[LAK] Sb₃AlN₃P [#156] (remark: doubtful: it includes the strain energy of another functional's geometry): formation energy per atom = 0.4 eV/atom